First-principles data

| compound | space group | theory | Voigt-Reuss-Hill Poisson ratio ν_VRH | polycrystalline P-wave velocity [km/s] | polycrystalline shear wave velocity [km/s] | Debye temperature derived from elastic moduli [K] |
|---|---|---|---|---|---|---|
| cubic ZnY₃N | Pm3̄m, cubic | HSE06 | 0.192 | 5.737 | 3.542 | 416.7 |